With r2SCAN + T-matrix and Boltzmann transport, we obtain for substitutional oxygen on the phosphorus site (O$_\text{P}$) in 3C-GaP (charge state +1, free-carrier scattering neglected, defect concentration 1 × 10²⁰ cm⁻³, T = 300 K, RTA) (remark: this method missed its lab check on dopants that give free carriers; the defect's scattering is probably a little low) a phonon frequency (below which 50% of the heat is carried) of 1.7 THz and a phonon mean free path (below which 50% of the heat is carried) of 110 nm. With PBEsol (partly with r2SCAN force constants) + T-matrix and Boltzmann transport, we obtain for substitutional nitrogen on the oxygen site (N$_\text{O}$) in cubic MgO (Fm$\bar{3}$m, cubic) (300 K, defect conc. 1E20/cm3, q = +1, 2 unpaired e⁻, relaxation-time approx., excl. free-carrier scattering) (remark: the same calculation in r2SCAN missed its lab check on dopants that give free carriers; the defect's scattering is probably a little low; leaves out scattering by the defect's spin or reorientation; sensitive to a small gap between the defect's levels) a phonon frequency (below which 50% of the heat is carried) of 6.7 THz and a phonon mean free path (below which 50% of the heat is carried) of 19 nm. With r2SCAN + T-matrix and Boltzmann transport, we obtain for a phosphorus interstitial defect (P$_\text{i}$) in w-AlN (charge state -1, free-carrier scattering neglected, defect concentration 1 × 10²⁰ cm⁻³, T = 300 K, RTA) (remark: this method missed its lab check on dopants that give free carriers; the defect's scattering is probably a little low) a phonon frequency (below which 50% of the heat is carried) of 6.2 THz and a phonon mean free path (below which 50% of the heat is carried) of 50 nm. Calculations on substitutional lanthanum on the zinc site (La$_\text{Zn}$) in zincite (ZnO) (charge state +1, free-carrier scattering neglected, defect concentration 1 × 10²⁰ cm⁻³, T = 300 K, RTA) with r2SCAN + T-matrix and Boltzmann transport (remark: this method missed its lab check on dopants that give free carriers; the defect's scattering is probably a little low) yield a phonon frequency (below which 50% of the heat is carried) of 2.8 THz and a phonon mean free path (below which 50% of the heat is carried) of 36 nm. Calculations on carbon at a substitutional site (C$_\text{Si}$) in c-Si (uncharged defects at 1E20/cm3, 300 K, relaxation-time approx.) with PBEsol (partly with r2SCAN force constants) + T-matrix and Boltzmann transport (remark: the same calculation in r2SCAN missed its lab check) yield a phonon frequency (below which 50% of the heat is carried) of 1.8 THz and a phonon mean free path (below which 50% of the heat is carried) of 1200 nm. With PBEsol (partly with r2SCAN force constants) + T-matrix and Boltzmann transport, we obtain for Li on C's site in 4H-SiC (P63mc) (4H polytype, quasi-cubic (k) C site, charge -1, Li relaxed off the site, like an interstitial beside a vacancy, no free-carrier scattering, 1e20 defects/cm³, 300 K, relaxation-time approximation) (remark: the same calculation in r2SCAN missed its lab check on dopants that give free carriers; the defect's scattering is probably a little low; from a small supercell, whose images affect the defect strongly) a phonon frequency (below which 50% of the heat is carried) of 2.6 THz and a phonon mean free path (below which 50% of the heat is carried) of 1400 nm. Calculations on Ru on Ga's site in wurtzite GaN (P63mc) (charge +1, no free-carrier scattering, 1e20 defects/cm³, 300 K, relaxation-time approximation) with HSE06 (partly with r2SCAN force constants) + T-matrix and Boltzmann transport (remark: the same calculation in r2SCAN missed its lab check on dopants that give free carriers; the defect's scattering is probably a little low; from a small supercell, whose images affect the defect strongly) yield a phonon frequency (below which 50% of the heat is carried) of 2.2 THz and a phonon mean free path (below which 50% of the heat is carried) of 890 nm. Calculations on a vacancy on the O sublattice of sapphire (Al$_{2}$O$_{3}$) (charge state +2, free-carrier scattering neglected, defect concentration 1 × 10²⁰ cm⁻³, T = 300 K, RTA) with PBEsol (partly with r2SCAN force constants) + T-matrix and Boltzmann transport (remark: the same calculation in r2SCAN missed its lab check on dopants that give free carriers; the defect's scattering is probably a little low; a lower structure may have been missed; this charge state may not be the stable one) yield a phonon frequency (below which 50% of the heat is carried) of 4.3 THz and a phonon mean free path (below which 50% of the heat is carried) of 54 nm. With HSE06 (partly with r2SCAN force constants) + T-matrix and Boltzmann transport, we obtain for substitutional phosphorus on the aluminum site (P$_\text{Al}$) in zincblende AlAs (F$\bar{4}$3m, cubic) (charge state +2, free-carrier scattering neglected, defect concentration 1 × 10²⁰ cm⁻³, T = 300 K, RTA) (remark: the same calculation in r2SCAN missed its lab check on dopants that give free carriers; the defect's scattering is probably a little low) a phonon frequency (below which 50% of the heat is carried) of 1.9 THz and a phonon mean free path (below which 50% of the heat is carried) of 390 nm. With HSE06 (partly with r2SCAN force constants) + T-matrix and Boltzmann transport, we obtain for substitutional magnesium on the gallium site (Mg$_\text{Ga}$) in rhombohedral GaInZnO$_{4}$ (R3m, rhombohedral) (ordered model, q = -1, n$_{def}$ = 1×10²⁰ cm⁻³, T = 300 K, BTE-RTA without phonon-carrier scattering) (remark: the same calculation in r2SCAN missed its lab check on dopants that give free carriers; the defect's scattering is probably a little low; the real, disordered material conducts heat much less well) a phonon frequency (below which 50% of the heat is carried) of 1.8 THz and a phonon mean free path (below which 50% of the heat is carried) of 170 nm. With r2SCAN + T-matrix and Boltzmann transport, we obtain for substitutional manganese on the silicon site (Mn$_\text{Si}$) in zincblende GeSi (ordered model, charge state 0, 3 unpaired spins, defect density 1e20 cm^-3, relaxation time approximation at 300 K) (remark: this method missed its lab check; leaves out scattering by the defect's spin or reorientation; rough, as its electronic state depends on the k-points; the real, disordered material conducts heat much less well; sensitive to a small gap between the defect's levels) a phonon frequency (below which 50% of the heat is carried) of 1.9 THz and a phonon mean free path (below which 50% of the heat is carried) of 99 nm. Calculations on substitutional copper on the gallium site (Cu$_\text{Ga}$) in beta-Ga$_{2}$O$_{3}$ (octahedral Ga site, neutral, 2 unpaired electrons, 1e20 defects/cm³, 300 K, relaxation-time approximation) with PBEsol (partly with r2SCAN force constants) + T-matrix and Boltzmann transport (remark: the same calculation in r2SCAN missed its lab check; leaves out scattering by the defect's spin or reorientation) yield a phonon frequency (below which 50% of the heat is carried) of 2.2 THz and a phonon mean free path (below which 50% of the heat is carried) of 74 nm.